1. SrCu2Ga (R-3m): r2SCAN meta-GGA magnetic moment 0.00 μB/atom
2. Ba2MgSi (P4/mmm): r2SCAN meta-GGA calculated density 3.66 g cm⁻³, cohesive energy Ec 2.93 eV per atom, electronic density of states at the Fermi level N(EF) 0.424 per eV per atom